First-principles data

Sn2P2S6 (space group P21/c), at 300 K
functional: DFT (r2SCAN)
cutoff frequency for 50% of the phonon heat transport in 100 nm grains: 30 cm^-1
cutoff frequency for 90% of the phonon heat transport in 100 nm grains: 156 cm^-1